Crystal; Symmetry; Case; Method; Remark; Result
ZrVC₂; P4/mmm; neutral vacancy on the C sublattice (next to 2 V and 4 Zr), biaxially strained by +1.5% in the (001) plane, cell of 32 atoms; GGA-PBEsol; -; "average outward movement of the atoms coordinating the defect site 0.081 Å; maximum host-atom displacement Δr_max 0.182 Å"
Na₂FeCoF₆; C2/m; neutral vacancy on the F sublattice (next to 2 Co), 30-atom supercell; LDA; doubtful: the result may have an error that comes from the set-up or the analysis; average outward movement of the atoms coordinating the defect site -0.224 Å
SnSiO₄; P-42₁m; neutral vacancy on the Sn sublattice, 24-atom supercell; r²SCAN; -; "average outward movement of the atoms coordinating the defect site 0.075 Å; maximum host-atom displacement Δr_max 0.110 Å"
In₂GaAs₂Sb; P3m1; neutral vacancy on the Sb sublattice, 24-atom supercell; GGA-PBE; -; "average outward movement of the atoms coordinating the defect site -0.261 Å; maximum host-atom displacement Δr_max 0.502 Å"